Calculated properties

Q: What does derived from HSE06, and from the study of doping limits (r2SCAN, against HSE06's band edges) give for monoclinic CuBSeS (Cc)?
A: The span between the two doping limits is 1.55 eV.

Task: estimate the derived from HSE06, and from the study of doping limits (r2SCAN+rVV10, against HSE06's band edges) result for monoclinic CdIn₄Sb₄S (Cm).
Answer: span between the two doping limits 0.83 eV

Q: What does derived from HSE06, and from the study of doping limits (r2SCAN+rVV10, against HSE06's band edges) give for Sr3Al2As4 (C2/c)?
A: The span between the two doping limits is 2.29 eV.